First-principles data

| formula | symmetry | method | reflectivity at 450 nm [%] | reflectivity at 550 nm [%] | reflectivity at 633 nm [%] | reflectivity at 650 nm [%] |
|---|---|---|---|---|---|---|
| intermetallic ScNiPdZn | F-43m, #216 | DFT-r2SCAN | 43 | 49 | 54 | 55 |
| PdSbTe<sub>4</sub> | P2/m, #10 | r2SCAN+rVV10 | 67 | 73 | 78 | 78 |
| intermetallic ZrNbMo | I4mm, #107 | DFT-r2SCAN | 59 | 61 | 61 | 61 |
| intermetallic VFe<sub>5</sub>Al<sub>2</sub> | I4/mmm, #139 | DFT-r2SCAN | 58 | 55 | 52 | 52 |